Calculated properties

optB88-vdW predicts that a (11-20)-oriented LiAgC2 surface [P-6m2, No. 187] (9.4 Å film) (remark: doubtful: it includes the strain energy of another functional's geometry) has a surface energy of 0.43 J/m^2.
HSEsol predicts that a (1 1 0)-oriented V4MnAl surface [P4/mmm, No. 123] (4.2 Å film) (remark: doubtful: it includes the strain energy of another functional's geometry) has a surface energy of 2.66 J/m^2.